lanthanum carbide [Fm3̄m], on the lattice of LaN2 by MACE-MPA-0 (machine-learned potential) -> elastic stiffness coefficient c11 44.01 GPa, elastic stiffness coefficient c12 77.54 GPa, elastic stiffness coefficient c44 -2176 GPa
Cs₂Li₄MoO₆ [P3̄m1] by PBEsol (remark: doubtful: the cell is unstable against strain in DFT) -> elastic stiffness coefficient c11 111.7 GPa, elastic stiffness coefficient c12 57.72 GPa, elastic stiffness coefficient c13 22.03 GPa, elastic stiffness coefficient c33 129.6 GPa, elastic stiffness coefficient c44 -40.44 GPa
YTaPb [P4/nmm] by PET-MAD-S 1.6 (machine-learned potential) -> elastic stiffness coefficient c11 95.66 GPa, elastic stiffness coefficient c12 107.2 GPa, elastic stiffness coefficient c13 41.51 GPa, elastic stiffness coefficient c33 163.4 GPa, elastic stiffness coefficient c44 37.80 GPa
Co₃Pt₂Al₃ [R3̄m] by MACE-MPA-0 (machine-learned potential) -> elastic stiffness coefficient c11 291.4 GPa, elastic stiffness coefficient c12 177.1 GPa, elastic stiffness coefficient c13 111.5 GPa, elastic stiffness coefficient c33 289.2 GPa, elastic stiffness coefficient c44 4.06 GPa
HfV₂NiSi₂ [R3̄m] by SevenNet-l3i5 (machine-learned potential) (remark: doubtful: it relaxed to a cell whose proportions differ from the given one's by over 8%) -> elastic stiffness coefficient c11 118.9 GPa, elastic stiffness coefficient c12 136.0 GPa, elastic stiffness coefficient c13 131.8 GPa, elastic stiffness coefficient c33 199.2 GPa, elastic stiffness coefficient c44 91.43 GPa
TaIrAgAl [F-43m] by MACE-MPA-0 (machine-learned potential) -> elastic stiffness coefficient c11 161.2 GPa, elastic stiffness coefficient c12 200.0 GPa, elastic stiffness coefficient c44 -39.60 GPa
FeIr₂Ga [Fm3̄m], at 6 GPa by SevenNet-0 (machine-learned potential) -> elastic stiffness coefficient c11 197.3 GPa, elastic stiffness coefficient c12 252.6 GPa, elastic stiffness coefficient c44 -6.24 GPa
bcc elemental uranium by r²SCAN (remark: doubtful: the cell is unstable against strain in DFT) -> elastic stiffness coefficient c11 121.6 GPa, elastic stiffness coefficient c12 157.1 GPa, elastic stiffness coefficient c44 43.73 GPa
KIn₃As₂Se₂ [P4̄m2] by SG4 (remark: doubtful: the cell is unstable against strain in DFT) -> elastic stiffness coefficient c11 66.48 GPa, elastic stiffness coefficient c12 13.13 GPa, elastic stiffness coefficient c13 28.53 GPa, elastic stiffness coefficient c33 60.41 GPa, elastic stiffness coefficient c44 -12.85 GPa
PbCdSe2 [P3m1] by MACE-MPA-0 (machine-learned potential) -> elastic stiffness coefficient c11 37.91 GPa, elastic stiffness coefficient c12 23.35 GPa, elastic stiffness coefficient c13 24.42 GPa, elastic stiffness coefficient c33 50.52 GPa, elastic stiffness coefficient c44 -6.43 GPa
NbTaGe [I4/mmm] by MACE-MPA-0 (machine-learned potential) -> elastic stiffness coefficient c11 193.5 GPa, elastic stiffness coefficient c12 204.5 GPa, elastic stiffness coefficient c13 136.7 GPa, elastic stiffness coefficient c33 373.0 GPa, elastic stiffness coefficient c44 51.55 GPa
carbon [I4/mmm] by HSE06+D3(BJ) (remark: doubtful: the cell is unstable against strain in DFT) -> elastic stiffness coefficient c11 122.9 GPa, elastic stiffness coefficient c12 457.8 GPa, elastic stiffness coefficient c13 -20.53 GPa, elastic stiffness coefficient c33 85.89 GPa, elastic stiffness coefficient c44 -7.13 GPa